Simulation summary

compound, symmetry, method, r2SCAN band gap without spin-orbit coupling [eV], measured
Y3ScS6, Pnnm, r²SCAN, 0.89, -
CaGe3Se4, Pm, r²SCAN, 0.74, -
Rb2LiGaSb2, Ibam, r²SCAN, 0.81, -
LiPbSb, P4/nmm, r²SCAN, 0.42, -
Sr2BN2Br, R-3m, r²SCAN, 2.84, -
NaYP4O12, P21/c, r²SCAN, 6.54, -
AST zeolite SiO2, Fm-3m, r²SCAN, 6.31, "SiO2 (hexagonal, P3121): band gap 8.9 eV (direct)"
AcOBr, P4/nmm, r²SCAN, 4.73, -